First-principles data

PET-MAD-S 1.6 (machine-learned potential) predicts that Sr_Ba in orthorhombic barium metatitanate (1 in 8) has an energy of substitution of -0.10 eV.

LDA predicts that a two-dimensional crystal of InAl2GaSe6 (Cm) (1 layer) (remark: doubtful) has an E_vac − E_CBM of 5.53 eV.

r2SCAN+D3(BJ)-ATM gives the (11-20) facet of boron monophosphide (BP) (R-3m) (8.1 Å film) an E_vac − E_CBM of 5.04 eV.

r2SCAN predicts that a neutral Cr vacancy in CrFeO3 (R-3) (40-atom cell) has a net spin magnetisation per cell of 22 Bohr magnetons and a largest local spin magnetic moment μ_spin of 3.814 Bohr magnetons.

PBE gives the (010) facet of BiSb3Se2Te4 (Cm) (4.2 Å film) a mean nearest-neighbour distance of 2.706 angstrom, a separation of the film's two opposite outermost atomic planes of 5.023 angstrom and a minimum distance between any two atoms of 2.578 angstrom.

LDA predicts that a sheet of BVCGe (R3m) (3 layers) has a density of states within about 0.2 eV of the Fermi energy of 0.523 states/eV per atom.

MACE-MPA-0 (machine-learned potential) gives Ba8Bi2AsP (Amm2) a highest zone-center phonon frequency of the computed cell of 123.7 cm-1.

PBEsol predicts that CuZnCdScS4 (I-4) has a calculated density of 4.101 g/cc, a mean nearest-neighbour distance of 2.341 angstrom, a length of lattice vector a of 5.498 angstrom, a lattice constant c of 11.10 angstrom, a mean bond length at the Zn site for 4-fold coordination of 2.322 angstrom and a mean bond length at the Cd site for 4-fold coordination of 2.516 angstrom.

Measurements on HfO2 (phase not stated) find a density of 10.108 g/cm³ (X-ray diffraction). PBEsol predicts that HfO2 (Pca21) has a length of lattice vector a of 5.205 angstrom, a b lattice parameter of 4.998 angstrom, a lattice constant c of 5.021 angstrom, a calculated density of 10.70 g/cc, a mean nearest-neighbour distance of 2.054 angstrom and a mean bond length at the Hf site for 7-fold coordination of 2.133 angstrom.

PBE+D3(BJ) gives TaMoS3Se (P3m1) a density of states within about 0.4 eV of the Fermi energy of 0.356 states/eV per atom.

PBEsol gives Si_Sn in ordered Sn0.5Ge0.5O2 (Pmn21) (1 in 4) (remark: doubtful) an energy of substitution of -2.82 eV.

r2SCAN gives the (100) facet of Zr3Ta2C5 (R-3m) (11.2 Å film) a calculated bandgap of 0.00 eV.